| compound | symmetry | theory | density [g/cm³] | energy above competing phases [meV/atom] | cohesive energy [eV/atom] | states at Fermi level [per eV per atom] |
|---|---|---|---|---|---|---|
| ZrAu2AsP | P21/m | r²SCAN+rVV10 | 11.02 | 48 | 4.63 | 0.22 |